Simulation summary

Crystal, Symmetry, Functional, net magnetic moment μ [μB/atom]
BiCdBaNa, "F-43m, No. 216", r2SCAN+rVV10, 0.00
ReBa2LiN4, "P2_1/m, No. 11", r2SCAN, 0.00
Sn3Te2Se, "Cmc2_1, No. 36", r2SCAN+rVV10, 0.00
Ga4Te3Se3, "P1, No. 1", r2SCAN+rVV10, 0.00
SnSb4As3, "Pm, No. 6", r2SCAN, 0.00
Cr3C2N, "P-62m, No. 189", r2SCAN, 0.00
Al2NaRbTe4, "P4/mcc, No. 124", HSEsol, 0.00
Si2O, "P6_3/mmc, No. 194", r2SCAN+D4, 0.00